First-principles data

We ran r2SCAN on KF (Fm-3m, no. 225) and found that its me* is 0.55 m0.

We ran PW91 on a nanosheet of PbBi2Se4 and found that its me* is 0.11 m0.

We ran r2SCAN on GeSi5N8 (Pm, no. 6) (-3% biaxial strain parallel to (010)) and found that its me* is 0.49 m0.

We ran PW91 on rock-salt LiCl (at p = 6 GPa) and found that its me* is 0.45 m0.

When YScInN3 (I4mm) is calculated with revPBE (remark: doubtful), the me* is 0.32 m0.

We ran PBEsol+D3 on GaAl2P3 (P3m1, no. 156) (-1.6% biaxial strain parallel to (0001)) and found that its me* is 0.32 m0.

We ran GLLB-SC on HfZrSnGeO8 (Pm, no. 6) and found that its me* is 0.44 m0.

We ran PBEsol on WMoO6 (Cmcm) (Cmcm order with 100% unlike pairs) (remark: doubtful: the gap is so narrow that the bands may be inverted) and found that its me* is 0.24 m0.